First-principles data

The (11-20) surface of Mg2ScNbO6 (R3) (outermost layer O, subsurface 2 O and, on the other side, outermost layer O, subsurface O and O) was studied in DFT (r2SCAN), where its avg. surface energy γ_s equals 1.56 J m-2, its occupied surface-state energy relative to the VBM equals 0.53 eV and its mean tensile surface stress τ (in-plane average) equals 1.0 N/m.
Within DFT (r2SCAN), the (21-30) surface of Ba5Mg18Si13 (P-62m) (outermost layer BaSi, subsurface BaMg and, on the other side, outermost layer BaMg, subsurface Si) is found to have an avg. surface energy γ_s of 0.94 J m-2 and a mean tensile surface stress τ (in-plane average) of 0.5 N/m.
Within DFT (r2SCAN), the (100) surface of Sr2RhPdGa4 (Amm2) (outermost layer half a layer of Ga, subsurface Ga and SrRh and, on the other side, outermost layer half a layer of Ga, subsurface SrPd) is found to have an avg. surface energy γ_s of 0.99 J m-2 and a mean tensile surface stress τ (in-plane average) of 0.0 N/m.
Within r2SCAN+rVV10, the (010) surface of Ba7TeSe5 (Cmcm) (outermost layer half a layer of Ba, subsurface 2 Ba and Te and, on the other side, outermost layer half a layer of Ba, subsurface 2 Ba and 2 Se) is found to have an avg. surface energy γ_s of 0.80 J m-2 and a mean tensile surface stress τ (in-plane average) of -0.3 N/m.
The (0001) surface of LuCo3B2 (P6/mmm) (ending in LuB2 over 3 Co and, on the other side, ending in 3 Co over LuB2) was studied in DFT (r2SCAN), where its avg. surface energy γ_s equals 2.87 J m-2 and its mean tensile surface stress τ (in-plane average) equals 2.2 N/m.
The (11-1) surface of Zn2Si2As3P (C2) (ending in ZnAs over SiAs and, on the other side, ending in ZnSiAsP over SiAs) was studied in DFT (r2SCAN), where its avg. surface energy γ_s equals 0.82 J m-2, its unoccupied surface-state position below the conduction band edge equals 0.72 eV and its mean tensile surface stress τ (in-plane average) equals 0.8 N/m.
The (101) surface of TiAu2 (I4/mmm) (outermost layer Ti, subsurface Au and, on the other side, outermost layer Au, subsurface Au) was studied in DFT (r2SCAN), where its avg. surface energy γ_s equals 1.83 J m-2 and its mean tensile surface stress τ (in-plane average) equals 0.9 N/m.
Within DFT (r2SCAN), the (100) surface of Ni3O4 (Fd-3m) (outermost layer Ni, subsurface Ni2O4 and, on the other side, outermost layer Ni2O4, subsurface Ni) is found to have an avg. surface energy γ_s of 1.19 J m-2 and a mean tensile surface stress τ (in-plane average) of 1.3 N/m.
The (101) surface of CoPd7 (I4/mmm) (outermost layer Pd, subsurface Pd, Pd, Pd, Pd and Co and, on the other side, outermost layer Pd, subsurface Pd and Co) was studied in DFT (r2SCAN), where its avg. surface energy γ_s equals 1.89 J m-2 and its mean tensile surface stress τ (in-plane average) equals 2.0 N/m.
The (100) surface of L12 VRh3 (outermost layer VRh, subsurface 2 Rh and, on the other side, outermost layer 2 Rh, subsurface VRh) was studied in DFT (r2SCAN), where its avg. surface energy γ_s equals 2.83 J m-2 and its mean tensile surface stress τ (in-plane average) equals 2.0 N/m.
Within DFT (r2SCAN), the (001) surface of Fe6GeSi (P4/mmm) (outermost layer 2 Fe, subsurface FeSi and, on the other side, outermost layer FeGe, subsurface 2 Fe) is found to have an avg. surface energy γ_s of 2.04 J m-2 and a mean tensile surface stress τ (in-plane average) of 3.5 N/m.
The (111) surface of Co2NbGa (Fm-3m) (ending in Nb over Co and, on the other side, ending in Co over Ga) was studied in DFT (r2SCAN), where its avg. surface energy γ_s equals 2.81 J m-2 and its mean tensile surface stress τ (in-plane average) equals 3.5 N/m.
The (11-20) surface of Zn2ScSbO6 (R3) (ending in O over O and O and, on the other side, ending in 2 O over O) was studied in DFT (r2SCAN), where its avg. surface energy γ_s equals 1.50 J m-2, its occupied surface-state energy relative to the VBM equals 0.48 eV, its unoccupied surface-state position below the conduction band edge equals 0.41 eV and its mean tensile surface stress τ (in-plane average) equals 1.7 N/m.
Within DFT (r2SCAN), the (11-21) surface of La3Pd2ZnIn3 (P-62m) (outermost layer 2 Pd, subsurface 2 La and, on the other side, outermost layer ZnIn, subsurface La) is found to have an avg. surface energy γ_s of 0.94 J m-2 and a mean tensile surface stress τ (in-plane average) of 1.0 N/m.
The (10-11) surface of YNi3Al9 (R32) (outermost layer half a layer of Al, subsurface Al and Ni) was studied in DFT (r2SCAN), where its avg. surface energy γ_s equals 1.72 J m-2 and its mean tensile surface stress τ (in-plane average) equals 1.9 N/m.
The (001) surface of SrPdPtBi2 (P2_1/m) (outermost layer Pd, subsurface Bi and, on the other side, outermost layer Sr, subsurface Bi) was studied in r2SCAN+rVV10, where its avg. surface energy γ_s equals 0.96 J m-2 and its mean tensile surface stress τ (in-plane average) equals 0.1 N/m.